Computed values

crystal	space group	system	method	result
CoAgCu4 intermetallic	Amm2, no. 38	superlattice with 1/1 periodicity	HISS	calculated band gap 0.00 eV
HfTe2	P63mc	-	HSE06	calculated band gap 0.00 eV
ordered Ba0.75Sr0.25CaSn	Pm, no. 6	-	HSE06	calculated band gap 0.65 eV
chalcopyrite MgSiSb2	-	-	r2SCAN	volume 30.2 Å³ per atom